Simulation summary

We ran HSE06 hybrid DFT on Li on Sr's site in SrNH (Pnma) and found that its (+/-) thermodynamic transition level above the valence band edge is 0.43 eV and its (+/-) thermodynamic transition level below the conduction band edge is 2.74 eV. We ran r²SCAN+rVV10 with HSE06 band edges on an arsenic monovacancy in rhombohedral As2Te3 and found that its (+/3-) thermodynamic transition level above the valence band edge is 0.12 eV and its (+/3-) thermodynamic transition level below the conduction band edge is 0.40 eV.